DFT results

acac loss from adsorbed AlH$_2$(acac), giving AlH$_2$* + acac*, on Ir(111), acac: acetylacetonate | harmonic transition-state theory on r2SCAN+rVV10//rev-vdW-DF2 (remark: the same calculation in rev-vdW-DF2 missed its lab check on barriers; a bond is so stretched that an adsorbate may be little more than its pieces; the barrier may be far too high, as the path may not begin at the reactant's lowest pose) | log10 of the forward rate constant in s⁻¹ (200 °C) -13.3 | log10 of the forward rate constant in s⁻¹ (300 °C) -9.0 | log10 of the forward rate constant in s⁻¹ (400 °C) -6.0 | log10 of the backward rate constant in s⁻¹ (300 °C, per site at unit coverages) 4.8
conversion of adsorbed CH$_3$C(O)O and adsorbed oxygen into adsorbed CH$_2$C(O)O and adsorbed OH on Rh(100) | harmonic transition-state theory on RPBE//rev-vdW-DF2 | log10 of the forward rate constant in s⁻¹ (200 °C, per site at unit coverages) -2.5 | log10 of the forward rate constant in s⁻¹ (300 °C, per site at unit coverages) -0.2 | log10 of the forward rate constant in s⁻¹ (400 °C, per site at unit coverages) 1.4 | log10 of the backward rate constant in s⁻¹ (300 °C, per site at unit coverages) 4.9